formula & system & method & remark & result \\
\hline
non-crystalline In–Ga–Zn oxide with [In]:[Ga]:[Zn] = 1:1:2 & Ga atom (with a share of the trapped electrons; neighbours O at 1.90, 1.92 and 1.93 Å; nearest metal Ga at 2.54 Å; 1.48 Å from the defect) at an O vacancy (charge 0; the missing O was bonded to 2 Ga and 1 Zn; nearest metals Ga at 1.5 Å, Ga at 1.7 Å, Zn at 2.0 Å, Zn at 3.5 Å and Ga at 3.6 Å) & r²SCAN & such values missed their lab check; a learned potential made the glass & ⁷¹Ga quadrupolar coupling constant C_Q -21.8 MHz; η (EFG) 0.39 \\
O vacancy with added H and Cl near the interface of nitrided SiO2 on the polar faces of 4H-SiC & 0.9 Å from interface 1 on the nitrided amorphous SiO$_2$ side, Si face (0001) of 4H-SiC & HSE & one site in one model; not checked against measurements & passivation reaction energy (negative if exothermic) exchanging atoms with H2 molecules and Cl2 molecules (Fermi level at mid-gap of 4H-SiC) -2.35 eV; passivation reaction energy (negative if exothermic) from HCl (Fermi level at mid-gap of 4H-SiC) -1.37 eV \\
one boron atom introduced into the amorphous WN structure & in one cell, at the highest saddle of the easiest endless path, with nearby atoms N 1.48, N 1.50, W 2.14, W 2.31, W 2.60 Å away, without zero-point energy & r²SCAN & not checked against measurements; a most stable site has a host atom moved to another place, and a lower one may have been missed; for H in metallic glasses such barriers are mostly above the measured ones; a learned potential made the glass & E$_a$ for diffusion 2.76 eV \\
reaction SiH3N(CH3)2* → SiH2N(CH3)2* + H* on Si-terminated CoSi2(111) precovered with 2.7 Me-amd per nm² & 1.49 nm² cell, Me-amd: N,N'-dimethylacetamidinate & optB88-vdW//rev-vdW-DF2 & the same calculation in rev-vdW-DF2 missed its lab check on clean surfaces' barriers; the layer has a lower arrangement that the search missed & saddle-point energy with respect to the gaseous reactant 0.21 eV \\
GaAs & H at an interstitial site next to a Ga-on-As antisite defect (H$_\text{i}$–Ga$_\text{As}$), charge -1, Cs symmetry, local vibrational mode: the 3rd highest of 3, a bend or wag of H across its bonds to Ga and Ga & r²SCAN & the cell may be too small; less sure, as it changed much with one k-point & ν$_{harm}$ 395 1/cm \\
orthorhombic antipolar polymorph of ZrO$_2$ with Pbca symmetry & epitaxially strained to the (101) plane of the polar phase at -3% biaxial strain, in its own lowest-energy orientation & r2SCAN+rVV10 & - & effective coordination number of zirconium 6.8; average bond length l$_{av}$ of Zr 2.129 angstrom; effective coordination number of oxygen 3.4; average bond length l$_{av}$ of O 2.127 angstrom \\
Co$_2$Si (amorphous) & melt-quench structure, spins initialised parallel & GGA-PBEsol & a learned potential made the glass & closest Si···Si contact 2.40 angstrom; Si–Co distance of closest approach 2.12 angstrom; closest Co···Co contact 2.22 angstrom \\
4H-SiC & Be dopant on a Si site next to a B dopant on a Si site (Be$_\text{Si}$–B$_\text{Si}$), ground-state structure at each charge state q & r²SCAN & not checked against measurements & minimum principal component of the elastic dipole tensor, charge state -1, Fermi level at the valence band maximum (positive for expansion) -12.5 eV; intermediate principal component of the defect elastic dipole in charge state -1, Fermi energy at the valence-band maximum, positive for a defect that expands the host -8.9 eV; highest principal component of the elastic dipole tensor, P$_{max}$ (charge state -1, Fermi level at the valence band maximum, positive for expansion of the host) -3.7 eV \\